Compound, Space group, System, Theory, Result, expt.
Sn3Si11, I-4m2, -, PBEsol, lowest optical phonon at the zone centre (negative if imaginary) 49.90 cm⁻¹; mean lattice thermal conductivity at 300 K 27.89 W/(m K); lattice thermal conductivity across the c axis at 300 K 35.69 W/(m K); mean lattice thermal conductivity at 300 K with a single isotope of each element 30.05 W/(m K), -
SiC, P-6m2, uniaxially strained by -1% along [11-20], GFN1-xTB (tight binding), calculated smallest direct gap 2.309 eV, "unstrained SiC (cubic, F-43m): smallest direct gap 6.0 eV (300 K)"